Calculated properties

formula & space group & functional & magnetic moment per atom [μB per atom] \\
\hline
SrICl & Pnma, #62 & r²SCAN & 0.0 \\